Simulation summary

hybrid DFT (HSE06) predicts that Al2Te2IBr (space group Cm) has a calculated E_gap of 2.62 eV.

DFT (r2SCAN) predicts that the 151Eu Mössbauer spectrum of Eu2Os2Si2B (space group C2/m) has an isomeric shift of Eu referred to EuF3 of -6.5 mm/s, a Eu quadrupole coupling constant of -6.84 mm/s, a principal EFG component V_zz at the Eu site of -5.44 ×10²¹ V/m² and a η of the EFG at Eu of 0.19.

DFT (r2SCAN) predicts that RhPt6Sb (space group P4/mmm) has a maximum spin moment within an atomic sphere of 1.19 Bohr magnetons.

hybrid DFT (HSE06) gives Li2Cr2PaO7 (space group Cm) a calculated E_gap of 1.64 eV.

r²SCAN + spin-orbit coupling predicts that Ac2PH2Cl (space group P-3m1) has a spin-orbit-induced spin splitting in the valence band of 0.00 meV, a valence-band spin-splitting coefficient α of 0.00 eV Å, a conduction band spin-splitting energy of 0.00 meV and a spin-splitting parameter α of the conduction band of 0.00 eV Å.

DFT (r2SCAN) gives AGGS (AgGaGeS4) (space group P1) a C45 of -2.5 GPa, a C46 of 0.3 GPa and a C56 of 0.4 GPa.

DFT (r2SCAN) gives BaPdInGa (space group R3m) a real dielectric function ε_1(633 nm) of -7.0 and an imaginary dielectric function ε_2(633 nm) of 9.5.

DFT (r2SCAN) predicts that Au4MgSr2Si3 (space group P-4m2) has a colour parameter L* of 78, a CIE 1976 a* coordinate of -3, a CIELAB b* (+ yellow, − blue) of 4 and a C* of 5.

r²SCAN+rVV10 shifted to the HSE06 gap gives C12H8AgF3N2O4S (space group P-1) a principal index of refraction at λ = 589 nm with vibration direction 40° from c of 1.61, a n(589 nm) at 52° from the a axis of 1.80 and a RI at 589 nm (vibration direction 48° from b) of 1.87.

DFT (r2SCAN) predicts that V5P3N (space group P63/mcm) has a magnetic moment of 0.00 μB/atom.

r²SCAN+rVV10 gives C12H22Br2 (space group C2/c) a hole effective mass m_h* at 4° to the [101] axis of 0.57 m_0, a hole effective mass m_h* at 24° to the [10−1] axis of 2.6 m_0 and an effective hole mass parallel to b of 7.4 m_0.

DFT (r2SCAN) predicts that AuMg2Sr2 (space group C2/c) has an electron occupation of the 5d subshell per gold atom of 9.8 and an occupied Au 5d band centre relative to E_F of -4.71 eV.

hybrid DFT (HSE06) gives MoGaCa2O6 (space group P2_1/c) a max. abs. magnetic moment per Mo atom (within atomic spheres) of 0.51 Bohr magnetons.

r²SCAN+rVV10 gives PuAg3Cl8 (space group C2/m) a saturation magnetization of 0.12 T and a spin polarization at the Fermi level of 100 %.

r²SCAN+rVV10 predicts that Ga2MgTe2Se2 (space group C2) has an electron effective mass along a direction 7° from [100] of 0.27 m_0, an electron effective mass at 7° from the normal to the ab plane of 0.33 m_0 and an electron effective mass m_e* along the b direction of 0.34 m_0.

DFT (r2SCAN) predicts that CuPd6Co2 (space group Fmmm) has a local magnetic moment on Co of 2.27 Bohr magnetons and a local magnetic moment on Cu of 0.08 Bohr magnetons.